Co8MnY3 in R-3m
functional: r²SCAN
width of the photon-energy interval showing hyperbolic behaviour: 0.00 eV
C* (CIE L*C*h): 2
lightness in CIE L*a*b* colour space: 81
colour coordinate a*: 1
b*: 2
lowest of the three principal plasma energies: 2.64 eV

Ca2SiO4 in P-3m1, (11-21) surface
functional: r²SCAN
surface energy σ: 1.13 J/m2

Ru2Cd3O9 in P-1
functional: HSE06
calculated band gap: 1.63 eV

BaSiO3 in C2/c
functional: a photodiode's simulation (drift-diffusion, with HSE06's gap and AMSET on r2SCAN's bands)
remark: for evenly absorbed light, since the calculation absorbs none
photodiode f_3dB: 0.19 GHz
saturation current density J_sat: 61.5 A/cm²

Ho2O6S in C2/c
functional: Boltzmann equation in the hybrid HSE06
fractional contribution of the wave-like channel to κph at T = 300 K (BTE, HSE06 force constants): 10.19 %
highest-to-lowest directional ratio of lattice thermal conductivity κl at 300 K obtained by solving the BTE with HSE06: 2.44
phonon thermal conductivity κph in the direction where it is lowest, from the Boltzmann equation with HSE06 at 300 K: 1.77 W/(m K)
average fractional linewidth Γ/ω at T = 300 K from the HSE06 phonon BTE: 2.07 %
orientation-averaged phonon thermal conductivity at 300 K calculated with the HSE06 hybrid functional: 3.26 W/(m K)

ordered Mg0.8Zn0.2Te in R3m
functional: r2SCAN+rVV10
crystallographic density Dx: 4.11 g cm⁻³
decomposition energy ΔEd (compound minus competing phases): 13 meV/atom
cohesive energy (E_coh): 3.06 eV per atom

SnRbCsS3 in C2/m
functional: r2SCAN+rVV10
crystallographic density Dx: 3.55 g cm⁻³
decomposition energy ΔEd (compound minus competing phases): -4 meV/atom
cohesive energy (E_coh): 3.53 eV per atom

NiBa2Si3 in P-62m
functional: r²SCAN
incompressibility: 53 GPa